First-principles data

Compound & System & Functional & Remark & Oxygen-17 isotropic hyperfine coupling (HFC) [MHz] & Smallest-magnitude ¹⁷O A-tensor principal component [MHz] & Oxygen-17 principal hyperfine parameter A of intermediate magnitude [MHz] & Largest-magnitude principal value of the ¹⁷O hyperfine tensor [MHz] \\
\hline
amorphous 1:4:1 indium-gallium-zinc oxide & O atom (neighbours Ga at 1.80 Å (which has 4 O), Ga at 1.85 Å (4 O), Ga at 2.30 Å (4 O); 2.71 Å from the defect) at an O vacancy (charge +1; the missing O was bonded to 2 Ga and 1 Zn; nearest metals Ga at 1.7 Å, Ga at 2.5 Å, Zn at 2.6 Å, Ga at 2.9 Å and Ga at 3.5 Å) & HSE06 on r²SCAN geometries & not checked against measurements; a learned potential made the glass; it may ionize in a larger cell; this form is never the stable one in HSE06 & -127 & -121 & -121 & -138 \\